crystal, space group, case, method, remark, result
intermetallic Ti₂NiZn₅, "I4/mmm, tetragonal", "(100)-oriented surface, thickness t = 3.8 Å", PBEsol, doubtful, spin polarisation in the vicinity of the Fermi level 0.11 %
titanium vanadium carbide (Ti₂V₂C₃), "C2/m, monoclinic", "(001)-oriented surface, thickness t = 14.8 Å", HSE06, -, spin polarisation in the vicinity of the Fermi level 45.01 %; maximum local spin moment 1.167 Bohr magnetons
intermetallic FeRh₂Al₈, "Immm, orthorhombic", "(001)-oriented surface, thickness t = 5.3 Å", r2SCAN+rVV10, not the ground state; doubtful, spin polarisation in the vicinity of the Fermi level -10.04 %
Co3Ni, I4/mmm, "(100) surface, 3.5 Å film", r2SCAN, doubtful, spin polarisation in the vicinity of the Fermi level -75.52 %
EuHg3, P63/mmc, "(0001) surface, 7.6 Å film", PBEsol, not the ground state, spin polarisation in the vicinity of the Fermi level 32.53 %; maximum local spin moment 6.933 Bohr magnetons
intermetallic Sc₂TiZn₆, "P6/mmm, hexagonal", "(101̄0)-oriented surface, thickness t = 6.4 Å", r2SCAN, doubtful, spin polarisation in the vicinity of the Fermi level -28.68 %
intermetallic PtNiCu₂, "I4/mmm, tetragonal", "neutral Ni_{Cu} center, 32-atom supercell", PBEsol, -, spin polarisation in the vicinity of the Fermi level -13.36 %; maximum local spin moment 0.521 Bohr magnetons
Gd2BiO2, I4/mmm, "(100) surface, 5.8 Å film", PBEsol, doubtful, spin polarisation in the vicinity of the Fermi level -16.89 %
ScHfRuCo, F-43m, "Ni substituting for Co, 1 in 8", r2SCAN, -, spin polarisation in the vicinity of the Fermi level 26.62 %; maximum local spin moment 1.210 Bohr magnetons
B2 VRu, Pm-3m, "Sb substituting for V, 1 in 16", r2SCAN, -, spin polarisation in the vicinity of the Fermi level 61.93 %; net spin magnetisation per cell 12.91 Bohr magnetons; maximum local spin moment 1.221 Bohr magnetons
MnRhSb, F-43m, "(110) surface, 6.4 Å film", HSE06, doubtful, spin polarisation in the vicinity of the Fermi level 21.60 %
TaW₃Se₇Te, "P3m1, trigonal", "Mo_{W} center (site 1 of 3), with 16.7% molybdenum", r2SCAN+D3(BJ), -, spin polarisation in the vicinity of the Fermi level -2.61 %; maximum local spin moment 0.408 Bohr magnetons
hcp Ni, "P6₃/mmc, hexagonal", "(112̄0)-oriented surface, thickness t = 3.7 Å", PBEsol, -, spin polarisation in the vicinity of the Fermi level -78.62 %; maximum local spin moment 0.834 Bohr magnetons
magnesium vanadium oxide (MgV₄O₈), "Pm, monoclinic", "neutral Mg_{V} center (site 4 of 4), 26-atom supercell", PBEsol, "doubtful: the average over energy may be far from the value at the Fermi level itself, and can even change the other way", spin polarisation in the vicinity of the Fermi level 85.83 %
intermetallic MnPd₃Ga₂, "P4/mmm, tetragonal", "(110)-oriented surface, thickness t = 4.4 Å", HSE06, doubtful, spin polarisation in the vicinity of the Fermi level 14.01 %
intermetallic YbCo₂, "Fd3̄m, cubic", "neutral V_{Co} center, 24-atom supercell", PBEsol, -, spin polarisation in the vicinity of the Fermi level -54.88 %; maximum local spin moment 1.350 Bohr magnetons
intermetallic TiVAl₂, "I4/mmm, tetragonal", "(100)-oriented surface, thickness t = 5.8 Å", r2SCAN, doubtful, spin polarisation in the vicinity of the Fermi level -26.23 %; maximum local spin moment 2.082 Bohr magnetons
europium rhodium germanide (EuRh₂Ge₂), "I4/mmm, tetragonal", "(100)-oriented surface, thickness t = 4.1 Å", HSE06, -, spin polarisation in the vicinity of the Fermi level 3.12 %; maximum local spin moment 6.952 Bohr magnetons
super-Cmcm InSb, -, "Fe_{In} center (site 2 of 2), 1-in-12 replacement", r2SCAN, -, spin polarisation in the vicinity of the Fermi level -5.27 %; net spin magnetisation per cell 3.435 Bohr magnetons; maximum local spin moment 3.273 Bohr magnetons
elpasolite Rb₂NaTiF₆, -, "S_{F} center, 1-in-24 replacement", r2SCAN, doubtful, spin polarisation in the vicinity of the Fermi level 41.77 %
sodium chromium fluoride (NaCrF₆), "Fm3̄m, cubic", "(001)-oriented surface, thickness t = 12.2 Å", r2SCAN, -, spin polarisation in the vicinity of the Fermi level 100 %; maximum local spin moment 0.996 Bohr magnetons
titanium iron cobalt antimonide (Ti₂FeCoSb₂), "R3m, rhombohedral", "neutral V_{Sb} center (next to 1 Co and 3 Fe), 24-atom supercell", LDA, doubtful, spin polarisation in the vicinity of the Fermi level -39.74 %; net spin magnetisation per cell 3.096 Bohr magnetons; maximum local spin moment 1.802 Bohr magnetons
intermetallic Ag₅Cu₃, "C2/m, monoclinic", "Mn_{Cu} center (12-fold site), 1-in-9 replacement", HSE06, -, spin polarisation in the vicinity of the Fermi level -5.28 %; net spin magnetisation per cell 4.736 Bohr magnetons; maximum local spin moment 4.433 Bohr magnetons
ζ′-Au₅Sn, -, "Fe_{Sn} center, 1-in-4 replacement", HSE12, -, spin polarisation in the vicinity of the Fermi level 4.26 %; maximum local spin moment 3.747 Bohr magnetons
intermetallic Fe₄Co, "Fmmm, orthorhombic", "(010)-oriented surface, thickness t = 4.0 Å", PBEsol, doubtful, spin polarisation in the vicinity of the Fermi level -44.22 %
Cu2Ti3CrS8, R-3m, "Te substituting for S (next to 1 Cu and 3 Ti), 1 in 16", HSE06, not the ground state; doubtful, spin polarisation in the vicinity of the Fermi level 71.31 %; net spin magnetisation per cell 7.964 Bohr magnetons
intermetallic EuIn₄, -, "(110) slab, approx. thickness 9 Å, Tl instead of the outermost In", HISS, doubtful, spin polarisation in the vicinity of the Fermi level -0.39 %
FePt2Ni, I-4m2, "(100) surface, 5.6 Å film", LDA, doubtful, spin polarisation in the vicinity of the Fermi level -46.92 %
bismuth nickel fluoride (BiNiF₆), "R3̄, rhombohedral", -, r2SCAN, doubtful, spin polarisation in the vicinity of the Fermi level -26.32 %
intermetallic PtNi₂Cu₃, "R3̄m, rhombohedral", "(0001)-oriented surface, thickness t = 12.5 Å", PBEsol, doubtful, spin polarisation in the vicinity of the Fermi level -51.81 %
intermetallic FeCu₈, "I4/mmm, tetragonal", "(001)-oriented surface, thickness t = 5.3 Å", HSE06, not the ground state; doubtful, spin polarisation in the vicinity of the Fermi level 1.74 %
intermetallic CoPt₂Cu, "R3m, rhombohedral", "(112̄0)-oriented surface, thickness t = 8.0 Å", r2SCAN+rVV10, doubtful, spin polarisation in the vicinity of the Fermi level -39.23 %